Calculations on Si4GeC3 [P-43m, No. 215] with DFT-r2SCAN (remark: doubtful: it includes the strain energy of another functional's geometry) yield an energy of mixing from SiGe and SiC in the F-43m structure of 428.0 meV/atom.